Computed values

InOTiZr2 in P4/mmm was studied in r²SCAN, where its nearest neighbours (Ti–O) equals 2.00 Å, its nearest neighbours (Zr–O) equals 2.31 Å and its nearest neighbours (Zr–In) equals 3.06 Å. Ga2InMg in P4/mmm was studied in r²SCAN, where its plasma frequency equals 9.50 eV, its rms Fermi velocity equals 14.4 ×10⁵ m/s, its resistivity times mean free path equals 8.11 ×10⁻¹⁶ Ω m², its lowest plasma frequency equals 9.36 eV, its highest plasma frequency equals 9.57 eV and its resistivity times mean free path along best axis equals 7.99 ×10⁻¹⁶ Ω m². O9RhV3 in C2/c was studied in r²SCAN, where its energy above hull equals 5 meV/atom, its cohesive energy equals 5.65 eV/atom and its density equals 3.39 g/cm³. Nb2PdPt9 in P4/mmm was studied in r²SCAN, where its resistivity times mean free path along worst axis equals 30.4 ×10⁻¹⁶ Ω m². Within r²SCAN, Al4Pd2SrY in Amm2 is found to have a unscreened plasma energy of free electrons of 3.96 eV, a least unscreened plasma energy over polarisations of 3.50 eV, a lowest plasmon of 13.59 eV, a plasmonic quality −ε1/ε2 at 633 nm of 0.06, a sunlight absorbed by an opaque piece of 42 % and a daylight through a 10 nm film of 29 %. B3Mo2 in Cmcm was studied in r²SCAN, where its formation energy equals -0.39 eV per atom. Within r²SCAN, Fe4MnSc in F-43m is found to have an absorption of a small sphere in water (400 to 700 nm) of 16 μm²/μm³ and an absorption of a small sphere in water (700 to 1350 nm) of 5.2 μm²/μm³. Within r²SCAN, AgIrS3Sn in Cmcm is found to have a formation energy of -0.38 eV per atom. C24H28N4O14 in P1 was studied in r2SCAN+rVV10, where its electron density of states mass equals 7.3 m_e, its effective density of conduction states at 300 K equals 5e+20 per cm³, its distance to the next conduction band equals 0.44 eV, its hole mass equals 15 m_e, its hole density of states mass equals 6.9 m_e and its effective density of valence states at 300 K equals 4.5e+20 per cm³. Within r2SCAN+U, Rb2AgCu2F7 in I4/mmm is found to have a magnetic moment of 0.00 μB per atom. Bi3SeY4 in Cmmm was studied in r2SCAN+rVV10, where its bulk modulus equals 65 GPa. Within r²SCAN, GdBi3V4O16 in C222 is found to have a magnetic moment of 0.29 μB per atom.